First-principles data

HSE06 with r²SCAN's spin-orbit shift predicts that monolayer Bi2Se3 stacked on monolayer ZrSeS has a computed lower sheet's gap of 1.38 eV and a computed upper sheet's gap of 0.915 eV. r²SCAN+rVV10 gives tetragonal BaNb4O6(001) covered by bcc Li(110) a work of separation of 1.83 J/m², a shortest distance across of 1.86 Å and a contact potential of 0.0886 eV. HSE06+SOC gives the In0.4375Ga0.5625Sb–AlSb heterointerface on a (001) GaSb substrate an electron barrier from the first layer into the second of 0.556 eV, a hole barrier from the first layer into the second of 0.574 eV, a computed first layer's gap of 0.326 eV and a computed second layer's gap of 1.46 eV. HSE06+SOC gives the In0.4375Ga0.5625As–Al0.1875Ga0.8125As heterointerface on a (001) GaAs substrate an electron barrier from the first layer into the second of 0.480 eV, a hole barrier from the first layer into the second of 0.269 eV, a computed first layer's gap of 0.784 eV and a computed second layer's gap of 1.53 eV. r²SCAN+rVV10 predicts that cubic RbCl(100) covered by cubic HfO2(110) has a work of separation of 0.479 J/m², a shortest distance across of 2.70 Å and an interface dipole of 1.12 eV. r²SCAN+rVV10 predicts that hexagonal GaS(0001) covered by tetragonal K2HgO2(110) has a work of separation of 0.244 J/m², a shortest distance across of 3.32 Å and an interface dipole of -0.193 eV. r²SCAN+rVV10 predicts that fcc Cu(100) covered by β-WP2(010), coincidence cell 4 has a work of separation of 2.12 J/m², a shortest distance across of 2.13 Å and a contact potential of 0.513 eV. r²SCAN gives the Si(111)/Tl interface an interface energy of 0.767 J/m². r²SCAN+rVV10 predicts that fcc Pt(111) covered by fcc Pb(100), coincidence cell 2 has a work of separation of 2.82 J/m², a shortest distance across of 2.71 Å and a contact potential of -2.02 eV. r²SCAN+rVV10 gives rock-salt TmN(100) covered by CdSb-type ZnAs(100) a work of separation of 0.743 J/m², a shortest distance across of 1.97 Å and an interface dipole of 1.35 eV. r²SCAN+rVV10 gives cubic Sc2O3(110) covered by cubic ZrO2(110) a work of separation of 3.18 J/m², a shortest distance across of 2.05 Å and an interface dipole of 0.912 eV. r²SCAN+rVV10 gives tetragonal CuAlSe2(103) covered by fcc Ag(111) a shortest distance across of 2.55 Å and an interface dipole of -0.653 eV. r²SCAN gives a rhombohedral MgNi16Y2(01-11) slab in No. 160 a surface energy of 2.0 J/m2. r²SCAN+rVV10 gives cubic SiGe(110) covered by delafossite PtCoO2(0001), coincidence cell 2 a shortest distance across of 2.21 Å and an interface dipole of 0.648 eV. r²SCAN+rVV10 with HSE06 band edges gives orthorhombic InVO4(001)/cubic InP(110) a valence offset (film less substrate) of -2.09 eV and a conduction offset (film less substrate) of 1.18 eV. r²SCAN+rVV10 predicts that perovskite CaSnO3(001) covered by cubic CdS(110) has a work of separation of 1.30 J/m², a shortest distance across of 2.28 Å and an interface dipole of 0.321 eV. r²SCAN predicts that La4PS3 in I4/mmm has a bulk modulus of 82 GPa. r²SCAN+rVV10 with HSE06 band edges predicts that cubic CuI(110)/cubic InP(110) has a valence offset (film less substrate) of 0.124 eV and a conduction offset (film less substrate) of 1.30 eV. r²SCAN+rVV10 predicts that cubic InP(110) covered by rhombohedral MoS2(0001), coincidence cell 3 has a work of separation of 0.253 J/m², a shortest distance across of 3.12 Å and an interface dipole of 0.0853 eV. r²SCAN+rVV10 gives Im-3m Ta(111) on C2/m Ga4GeO8(20-1) a shortest distance across of 1.91 Å and an interface dipole of -2.22 eV. r²SCAN+rVV10 predicts that Ta(110) on top of Sr-terminated SrZrO3(010) (remark: this method failed a lab check: a work of adhesion's change between two substrates) has a work of separation of 1.41 J/m², a work of adhesion (at most twice the metal's surface energy) of 1.41 J/m² and a contact angle of 120 degrees. r²SCAN+rVV10 gives tetragonal ZnGeAs2(101) covered by fcc Ag(110), coincidence cell 2 a shortest distance across of 2.54 Å and an interface dipole of -0.418 eV. r²SCAN+rVV10 with HSE06 band edges predicts that R-3m Sb(01-15) on P3221 CaIr2P2(10-10) (remark: this method failed a lab check: a barrier's change between two metals on one substrate) has an electron barrier of 0.452 eV and a hole barrier of 0.219 eV. r²SCAN+rVV10 predicts that cubic SrF2(110) covered by rhombohedral KErS2(10-14), coincidence cell 2 has a work of separation of 0.849 J/m², a shortest distance across of 2.26 Å and an interface dipole of 1.72 eV.